Calculated properties

Within DFT (r2SCAN), Sr2AuZn [P21/m] (+1.5% biaxial strain in the (001) plane) is found to have a longest distance from Zn to its first shell of neighbours of 2.712 Å and a strain normal to the (001) plane of -1.860 %.

Within hybrid DFT (HSE06), CdZn2STe2 [C222] ((001) plane strained biaxially by -2%) is found to have a longest distance from Zn to its first shell of neighbours of 2.661 Å and a strain normal to the (001) plane of 1.710 %.

LaZn4 [Cmcm] was studied in DFT (r2SCAN), where its longest distance from Zn to its first shell of neighbours equals 3.018 Å.

Sc6Zn6SnPb2 [C2/m] (under 3 GPa) was studied in DFT (r2SCAN), where its longest distance from Zn to its first shell of neighbours equals 2.896 Å and its change in volume equals -3.521 %.

Within DFT (r2SCAN), Cd3Zn3SeTe5 [P2/m] (under 3 GPa) is found to have a longest distance from Zn to its first shell of neighbours of 3.025 Å and a change in volume of -5.359 %.

Cu2ZnSnSSe3 [P1] was studied in DFT (r2SCAN), where its longest distance from Zn to its first shell of neighbours equals 2.471 Å.

Ti2FeIr2PdZnGa [I212121] was studied in DFT (PBEsol), where its longest distance from Zn to its first shell of neighbours equals 3.359 Å.

MgRuCuZn [Pmmm] (+1.2% biaxial strain in the (001) plane) was studied in DFT (r2SCAN), where its longest distance from Zn to its first shell of neighbours equals 2.847 Å and its strain normal to the (001) plane equals -1.001 %.

Within DFT (r2SCAN), Ag3Zn6Ga2BO12 [I222] is found to have a longest distance from Zn to its first shell of neighbours of 2.010 Å.

LaPdZn [Pnma] (+2% [001] uniaxial strain) was studied in DFT (r2SCAN), where its longest distance from Zn to its first shell of neighbours equals 2.822 Å and its mean transverse strain equals -0.782 %.

Ca2ZnSb2 [C2/m] ((010) plane strained biaxially by +1%) was studied in DFT (r2SCAN), where its longest distance from Zn to its first shell of neighbours equals 3.129 Å and its strain normal to the (010) plane equals -0.538 %.

Within hybrid DFT (HSE06), Sr4ZnCdO6 [C2/m] (at 4 GPa) is found to have a longest distance from Zn to its first shell of neighbours of 2.119 Å and a change in volume of -4.038 %.

PbZn2O3 [Immm] (at 2.5 GPa) was studied in hybrid DFT (HSE06), where its longest distance from Zn to its first shell of neighbours equals 2.123 Å and its change in volume equals -1.772 %.

Within DFT (r2SCAN), ordered Mg0.375Cd0.25Zn0.375O [Cm] (under 6 GPa) is found to have a longest distance from Zn to its first shell of neighbours of 1.984 Å and a change in volume of -4.241 %.

zeta phase FeZn13 ((001) plane strained biaxially by -1.2%) was studied in DFT (r2SCAN), where its longest distance from Zn to its first shell of neighbours equals 3.147 Å and its strain normal to the (001) plane equals 0.965 %.

Within DFT (r2SCAN), AgZn5 [Cmmm] ((001) plane strained biaxially by -1.2%) is found to have a longest distance from Zn to its first shell of neighbours of 2.787 Å and a strain normal to the (001) plane of 1.174 %.

Zr2Zn3Al3 [Pmmm] was studied in DFT (r2SCAN), where its longest distance from Zn to its first shell of neighbours equals 2.876 Å.